DFT results

WC run on C14 Laves phase Ag2K, rubidium-on-potassium substitution, substitution level 1/12 finished: density of states within about 0.4 eV of the Fermi level = 0.300 states/eV per atom